{"compound": "1T-HfSe2", "space_group": "P-3m1, no. 164", "system": "+2% [0001] uniaxial strain", "method": "PET-OMat-S+D3(BJ) (machine-learned potential)", "strain energy [meV atom⁻¹]": 1.278, "uniaxial stress (tension positive) [GPa]": 0.813}
{"compound": "CaZnGe", "space_group": "P63/mmc, no. 194", "method": "GAM", "remark": "doubtful: it relaxed to a cell whose proportions differ from the given one's by over 8%", "electronic density of states near the Fermi level (within about 0.2 eV) [states/eV per atom]": 0.231}
{"compound": "BaIrRh", "space_group": "Imma, no. 74", "method": "DFT-r2SCAN", "density [g/cm³]": 11.79, "average nearest-neighbor distance [Å]": 2.882, "cell length a [Å]": 5.336, "b-axis length [Å]": 5.702, "c [Å]": 8.008, "mean Ba-site bond distance (CN = 16) [Å]": 3.301}
{"compound": "MgCN2", "space_group": "R-3m, no. 166", "system": "+3% axial strain along [0001] at fixed cross-section", "method": "DFT (LDA)", "computed VBM–CBM gap [eV]": 3.37}
{"compound": "TiZr2Si2", "space_group": "P4/mbm, no. 127", "method": "SOGGA11", "electronic density of states near the Fermi level (within about 0.2 eV) [states/eV per atom]": 1.056}
{"compound": "Hg4STe3", "space_group": "Pmm2", "method": "r2SCAN+D3(BJ)-ATM", "average volume per atom [Å³/atom]": 32.5}
{"compound": "Zn2Mg3Te5", "space_group": "I-4m2, no. 119", "method": "DFT (LDA)", "average volume per atom [Å³/atom]": 30.3}
{"compound": "In3GaSe3S", "space_group": "Cm, no. 8", "method": "SevenNet-0+D3(BJ) (machine-learned potential)", "bulk modulus B [GPa]": 30}
{"compound": "Ga4PAsSb2", "space_group": "Pmm2, no. 25", "method": "HSEsol", "computed VBM–CBM gap [eV]": 0.92}
{"compound": "Ga2SbTe4", "space_group": "I4/m, no. 87", "method": "DFT-HSE06", "min. optical phonon freq. at Γ (imag. as negative) [cm⁻¹]": -108.7}
{"compound": "AgInGa", "space_group": "Ima2, no. 46", "method": "DFT-PBEsol", "average volume per atom [Å³/atom]": 19.7}
{"compound": "CaCd2Sb2", "space_group": "P-3m1, no. 164", "system": "at a pressure of 4 GPa", "method": "DFT-r2SCAN", "min. optical phonon freq. at Γ (imag. as negative) [cm⁻¹]": 53.38}
{"compound": "In2GaAsSb2", "space_group": "I-4m2, no. 119", "method": "PBE0", "computed VBM–CBM gap [eV]": 0.71}
{"compound": "Cs3GaF6", "space_group": "P-1, no. 2", "method": "PET-MAD-S 1.6+D3(BJ) (machine-learned potential)", "bulk modulus B [GPa]": 38}
{"compound": "Na2AgAsS4", "space_group": "I-4", "method": "r2SCAN+D3(BJ)", "electron effective mass [m₀]": 1.07}
{"compound": "ZrTa2VSi2", "space_group": "Cm", "method": "DFT-HSE06", "remark": "doubtful: it includes the strain energy of another functional's geometry", "E_form [eV/atom]": -0.58}
{"compound": "In2S2BrI", "space_group": "Cm, no. 8", "method": "SCAN+rVV10", "average volume per atom [Å³/atom]": 30.3}
{"compound": "infinite-layer SrCuO2", "system": "+2.25% axial strain along [100] at fixed cross-section", "method": "DFT-r2SCAN", "min. optical phonon freq. at Γ (imag. as negative) [cm⁻¹]": 147.9}
{"compound": "NaBaHgSb", "space_group": "F-43m, no. 216", "method": "HSEsol", "computed Eg (direct) [eV]": 1.292}
{"compound": "Ga2Al3P5", "space_group": "Imm2, no. 44", "method": "DFT-r2SCAN", "remark": "without LO-TO splitting", "highest Γ-point phonon frequency [cm⁻¹]": 453}
{"compound": "LaScPt2Zn", "space_group": "I-4m2", "system": "-3% biaxial strain in the (001) plane", "method": "DFT-HSE06", "computed VBM–CBM gap [eV]": 0.00}
{"compound": "Hg2MgSe2Te", "space_group": "I-4m2, no. 119", "method": "revPBE0", "computed VBM–CBM gap [eV]": 1.26}
{"compound": "SnTi2Se6", "space_group": "C2/m", "method": "rVV10", "remark": "doubtful", "electronic density of states near the Fermi level (within about 0.2 eV) [states/eV per atom]": 0.268}
{"compound": "Ge7C", "space_group": "Amm2, no. 38", "system": "(001)-plane biaxial strain: -0.8%", "method": "GFN1-xTB (tight binding)", "electronic density of states near the Fermi level (within about 0.2 eV) [states/eV per atom]": 0.146, "strain energy [meV atom⁻¹]": 0.972, "average in-plane stress (tensile positive) [GPa]": -0.949}